{"compound": "cubic Cs₂GeCl₆", "space_group": "Fm3̄m", "system": "Csᵢ center, defect formation energy minimized over growth conditions", "method": "r2SCAN+rVV10 with HSE06 band edges", "remark": "further charges may be stable", "defect formation energy at the valence band maximum (q = +1) [eV]": -0.75}